Q: What does HSE06 give for V_Sr^0 in cubic Sr2Ca6IrPd in Fm-3m, No. 225 (30-atom supercell, referenced to the pure elements) (remark: doubtful: it includes the strain energy of another functional's geometry)?
A: The ΔE_f is 0.65 eV.

Q: What does r²SCAN give for Sn_i^0 in tetragonal CaY2SnN in P4/mmm, No. 123 (30-atom supercell, referenced to the pure elements)?
A: The ΔE_f is 2.04 eV.

Q: What does HSE06 give for V_Pd^0 in monoclinic BaPtPd2 in C2/m, No. 12 (36-atom supercell, referenced to the pure elements) (remark: doubtful: it includes the strain energy of another functional's geometry)?
A: The ΔE_f is 1.61 eV.

Q: What does r²SCAN give for a neutral O interstitial in Rb2HgC4N4 in I41/amd (44-atom cell, from the pure elements)?
A: The ΔE_f is 2.64 eV.

Task: estimate the HSE06 result for V_Ti^0 in tetragonal TiW2 in I4/mmm, No. 139 (tungsten-rich, 27 atoms/cell) (remark: doubtful: it includes the strain energy of another functional's geometry).
Answer: ΔE_f 4.75 eV

Task: estimate the LDA result for V_N^0 in Th3P4-type hafnium(IV) nitride (nitrogen-rich, 28 atoms/cell) (remark: doubtful: it includes the strain energy of another functional's geometry).
Answer: ΔE_f 3.90 eV

Task: estimate the r²SCAN result for V_Ni^0 (next to 5 Al, 3 Hf and 6 Ni) in rhombohedral HfNi4Al3 in R-3m, No. 166 (32-atom supercell, referenced to the pure elements).
Answer: ΔE_f 0.94 eV

Task: estimate the PET-OMAD-S (machine-learned potential) result for Pt_Ta^0 in tetragonal Ta2RuPt in I4/mmm, No. 139 (32-atom supercell, referenced to the pure elements).
Answer: ΔE_f -0.30 eV

Task: estimate the PBEsol result for Se_As^0 in monoclinic Ba4AsSe2 in P21/m, No. 11 (28-atom supercell, referenced to the pure elements).
Answer: ΔE_f -1.04 eV

Q: What does PBEsol give for W_Pt^0 (next to 9 Pt and 3 W) in rhombohedral WPt5 in R32, No. 155 (platinum-rich, 24 atoms/cell)?
A: The ΔE_f is 1.43 eV.

Task: estimate the PBEsol result for V_Tl^0 in tetragonal Tl2SeI4 in I4/mmm, No. 139 (28-atom supercell, referenced to the pure elements) (remark: doubtful).
Answer: ΔE_f 1.51 eV

Task: estimate the r²SCAN result for a neutral H interstitial in Pd9Cu2Zn in P4/mmm (48-atom cell, from the pure elements).
Answer: ΔE_f -0.01 eV

Q: What does r²SCAN give for V_N^0 (next to 3 In and 3 Y) in trigonal YSc3In2N6 in P-3m1, No. 164 (36-atom supercell, referenced to the pure elements)?
A: The ΔE_f is 3.02 eV.

Task: estimate the PBEsol result for V_In^0 (next to 6 In and 6 Sn) in trigonal In7Sn2 in P-31m, No. 162 (indium-rich, 27 atoms/cell).
Answer: ΔE_f 0.37 eV

Task: estimate the BEEF-vdW result for a neutral Co-on-Ir antisite in Hf4IrCo3 in R-3m (32-atom cell, from the pure elements) (remark: doubtful: it includes the strain energy of another functional's geometry).
Answer: ΔE_f 1.18 eV

Task: estimate the r2SCAN+SOC result for a neutral Al vacancy (next to 6 Al, 3 Cu, 2 Ni and 3 Pt) in PtNiCuAl3 in P3m1 (36-atom cell, from the pure elements) (remark: doubtful).
Answer: ΔE_f 1.11 eV